formula	functional	remark	result
Al0.875Ga0.125As0.8125Sb0.1875/Hg0.4375Mg0.5625S0.75Se0.25 on InP(110)	HSE06+SOC	this method failed a lab check: barrier for electrons	electron barrier from the first layer into the second -0.990 eV
β-Ga$_2$O$_3$–β-Ga$_{0.5}$Al$_{1.5}$O$_3$ heterointerface, pseudomorphic on β-Al$_{0.5}$Ga$_{1.5}$O$_3$(001)	a dielectric-dependent hybrid+SOC	-	electron barrier from the first layer into the second 1.317 eV; calculated first layer's gap 5.150 eV; calculated second layer's gap 6.753 eV
GaSb$_{0.625}$P$_{0.375}$–InP$_{0.75}$As$_{0.25}$ heterointerface, pseudomorphic on InP(110)	HSE06+SOC	-	electron barrier from the first layer into the second -0.474 eV; hole barrier from the first layer into the second 0.648 eV; calculated first layer's gap 0.940 eV; calculated second layer's gap 1.114 eV
gallium antimonide–In$_{0.0625}$Al$_{0.9375}$As$_{0.3125}$Sb$_{0.6875}$ heterointerface, pseudomorphic on GaSb(001)	HSE06+SOC	-	electron barrier from the first layer into the second 0.300 eV; hole barrier from the first layer into the second 0.521 eV; calculated first layer's gap 0.589 eV; calculated second layer's gap 1.411 eV
PbTi$_{0.5}$Zr$_{0.5}$O$_3$–Ba$_{0.5}$Sr$_{0.5}$Zr$_{0.75}$Sn$_{0.25}$O$_3$ heterointerface, pseudomorphic on Ba$_{0.5}$Sr$_{0.5}$Zr$_{0.75}$Sn$_{0.25}$O$_3$(001)	a dielectric-dependent hybrid+SOC	this method failed a lab check: barrier for electrons	electron barrier from the first layer into the second 1.491 eV
AlAs/GaAs0.75Sb0.25 on In0.75Al0.25P(001)	HSE06+SOC	-	electron barrier from the first layer into the second -0.198 eV; hole barrier from the first layer into the second -0.781 eV; calculated first layer's gap 1.809 eV; calculated second layer's gap 0.831 eV
Ga$_{0.6875}$In$_{0.3125}$P–GaSb$_{0.4375}$P$_{0.5625}$ heterointerface, pseudomorphic on GaAs(001)	HSE06+SOC	-	electron barrier from the first layer into the second 0.093 eV; hole barrier from the first layer into the second -0.710 eV; calculated first layer's gap 1.960 eV; calculated second layer's gap 1.343 eV
CdTe$_{0.375}$S$_{0.625}$–Zn$_{0.0625}$Mg$_{0.9375}$Se$_{0.5}$Te$_{0.5}$ heterointerface, pseudomorphic on GaSb(110)	HSE06+SOC	-	electron barrier from the first layer into the second 1.215 eV; hole barrier from the first layer into the second 0.356 eV; calculated first layer's gap 1.285 eV; calculated second layer's gap 2.857 eV
aluminum antimonide–InP$_{0.125}$As$_{0.875}$ heterointerface, pseudomorphic on Al$_{0.5625}$Ga$_{0.4375}$Sb(110)	HSE06+SOC	-	electron barrier from the first layer into the second -1.461 eV; hole barrier from the first layer into the second 0.202 eV; calculated first layer's gap 1.500 eV; calculated second layer's gap 0.241 eV
In$_{0.6875}$Al$_{0.25}$Ga$_{0.0625}$As–Al$_{0.1875}$Ga$_{0.8125}$As$_{0.6875}$Sb$_{0.3125}$ heterointerface, pseudomorphic on GaP$_{0.3125}$Sb$_{0.6875}$(001)	HSE06+SOC	-	electron barrier from the first layer into the second 0.319 eV; hole barrier from the first layer into the second -0.350 eV; calculated first layer's gap 0.907 eV; calculated second layer's gap 0.877 eV
Al0.5Ga0.5As/AlAs0.875P0.125 on GaP0.75Sb0.25(001)	HSE06+SOC	-	electron barrier from the first layer into the second -0.311 eV; hole barrier from the first layer into the second 0.365 eV; calculated first layer's gap 1.878 eV; calculated second layer's gap 1.933 eV
Ga$_{0.0625}$In$_{0.9375}$P–In$_{0.5}$Ga$_{0.5}$As$_{0.75}$P$_{0.25}$ heterointerface, pseudomorphic on In$_{0.3125}$Ga$_{0.6875}$As(001)	HSE06+SOC	-	electron barrier from the first layer into the second -0.123 eV; hole barrier from the first layer into the second -0.331 eV; calculated first layer's gap 1.428 eV; calculated second layer's gap 0.975 eV
Al$_{0.125}$In$_{0.875}$As–In$_{0.3125}$Al$_{0.6875}$As$_{0.875}$Sb$_{0.125}$ heterointerface, pseudomorphic on InP(001)	HSE06+SOC	-	electron barrier from the first layer into the second 0.755 eV; hole barrier from the first layer into the second 0.181 eV; calculated first layer's gap 0.600 eV; calculated second layer's gap 1.535 eV
GaAs0.25Sb0.75/In0.75Al0.25As on GaAs0.3125Sb0.6875(001)	HSE06+SOC	-	electron barrier from the first layer into the second -0.381 eV; hole barrier from the first layer into the second 0.650 eV; calculated first layer's gap 0.588 eV; calculated second layer's gap 0.856 eV
Mg$_{0.75}$Cd$_{0.25}$S–Cd$_{0.0625}$Mg$_{0.9375}$S$_{0.9375}$Te$_{0.0625}$ heterointerface, pseudomorphic on GaAs(001)	HSE06+SOC	-	electron barrier from the first layer into the second 0.268 eV; hole barrier from the first layer into the second -0.489 eV; calculated first layer's gap 3.705 eV; calculated second layer's gap 3.484 eV
β-Ga$_{1.75}$Al$_{0.25}$O$_3$–β-Ga$_2$O$_3$ heterointerface, pseudomorphic on β-Al$_{0.5}$Ga$_{1.5}$O$_3$($\bar{2}$01)	a dielectric-dependent hybrid+SOC	-	electron barrier from the first layer into the second -0.179 eV; calculated first layer's gap 5.361 eV; calculated second layer's gap 5.163 eV